First-principles data

Q: What does transition-state theory on HSE06-D3(BJ)//r2SCAN+rVV10 with a CCSD(T) cluster correction give for the etch step (*NH)SiF(CH3)2 + HF(g) + H2O(g) → *NH2 + H2O(g) + SiF2(CH3)2(g) (HF breaking the last Si-N back bond, with H2O as the proton's relay) on hydroxylated α-cristobalite SiO₂(101) (4.9 OH/nm², single silanols) (1.63 nm² supercell) (remark: r2SCAN+rVV10 missed its lab check on barriers; a higher saddle may lie on the way)?
A: The log10 of the rate constant of crossing the barrier in s⁻¹ (from the adsorbed state, 25 °C) is -2.3, the log10 of the rate constant of crossing the barrier in s⁻¹ (from the adsorbed state, 250 °C) is 3.9 and the log10 of the rate constant of crossing the barrier in s⁻¹ (from the adsorbed state, 600 °C) is 7.2.